DFT results

compound & space group & system & theory & mean nearest-neighbor separation [Å] & z_max − z_min of the slab's atomic positions [Å] & shortest interatomic distance d_min [Å] \\
\hline
Cu2Pt (10-10) & P-3m1, #164 & 9.2 Å film & r²SCAN & 2.518 & 8.457 & 2.443 \\
Ni5Ge (100) & C2/m, #12 & 11.0 Å film & r²SCAN & 2.407 & 9.677 & 2.354 \\